Calculated properties

amorphous InGaZnO4 with 6.9 OH per nm², band of the torsion of OH bonded to Si (one mode per cell) at the reacting site after the step O-Si(SiCl3)Cl2* + H2O → O-Si(SiCl3)Cl(OH)* + HCl (earlier: Si2Cl6 binds at O-H and loses Cl as HCl; SiCl3 = trichlorosilyl), 1.2 nm² cell by rev-vdW-DF2 (remark: such values missed their lab check in r2SCAN+rVV10; one small patch, and a learned potential made the glass; the product may have lower forms) -> ν̃_harm 765 cm⁻¹